First-principles data

unsupported 6-cation-layer Hf0.5Zr0.5O2 (010) slab cleaved from the antipolar Pbca phase, indexed on a 10.0 × 5.2 × 5.1 Å cell, Hf and Zr in alternate planes, with 2 × (O replaced by NH) on each face per 51 Å² cell by r2SCAN+rVV10 (remark: not checked against measurements; sensitive to the arrangement of H) => absolute difference in E_vac between the top and bottom surfaces 0.16 eV
unsupported 8-cation-layer HfO2 (210) slab cleaved from the antipolar Pbca phase, indexed on a 10.0 × 5.2 × 5.0 Å cell, with 6 H2O taken up on each face per 73 Å² cell by PBEsol on r2SCAN+rVV10 geometries (remark: not checked against measurements; sensitive to the arrangement of H) => absolute difference in E_vac between the top and bottom surfaces 0.00 eV
a free-standing (201) film of 8 cation layers cut from antipolar orthorhombic (Pbca) ZrO2, indexed on a 10.1 × 5.3 × 5.1 Å cell, with 6 H2O taken up on each face per 75 Å² cell by r2SCAN on r2SCAN+rVV10 geometries (remark: not checked against measurements; some molecules are loosely bound and turn easily; sensitive to the arrangement of H) => absolute difference in E_vac between the top and bottom surfaces 0.00 eV